First-principles data

α-manganese(II) telluride, biaxial ε∥ = -3%, (0001) plane
functional: SCAN
maximum local spin moment: 4.115 μB
experiment: unstrained MnTe (NiAs type, P63/mmc): ordered moment = 5 μB (for Mn)